formula, space group, system, theory, remark, IP [eV]
W2MoS4Se2, Cm, "sheet, 2 layers", optB86b-vdW, doubtful, 5.28
scheelite-type HfGeO4 (001) surface, -, film 7.8 angstroms in thickness, HSE06@PBE, -, 8.85
SnSi3, Fmm2, "(010) surface, 9.6 Å film, hydrogen-capped", rSCAN, -, 4.70
Pb3HgSeTe3 (010) surface, #38, film 18.2 angstroms in thickness, PBEsol, -, 4.61
CuPt-ordered Ga2PAs (11-20) surface, -, film 11.8 angstroms in thickness, r²SCAN, -, 5.34
AgP2 (001) surface, #14, film 10.9 angstroms in thickness, PBE, -, 5.10
BaMoS4 (001) surface, #88, film 8.1 angstroms in thickness, HSE06@PBE, -, 6.37
cubic SiP2 (001) surface, -, film 5.7 angstroms in thickness, MS2, -, 4.76
cubic AlP (110) surface, -, film 5.8 angstroms in thickness, LDA, -, 5.73
YPb2VO6 (010) surface, #38, film 12.4 angstroms in thickness, vdW-DF, -, 6.11
CdHgZnTe3 (100) surface, #44, film 4.5 angstroms in thickness, PBEsol, -, 5.15
RbKS3 (100) surface, #36, film 14.7 angstroms in thickness, PBEsol, -, 4.64
karrooite (MgTi2O5), -, "(001) surface, film 10.0 angstroms in thickness", PBE, -, 6.13
1T-SnSe2, -, "2D sheet, 3 ML", r²SCAN+D3(BJ), -, 6.29
YCl3, C2/m, "sheet, 1 layer", PBE, -, 8.35
Sr2SeS, P4/mmm, "(110) surface, 6.2 Å film", HSE06@PBE, -, 5.24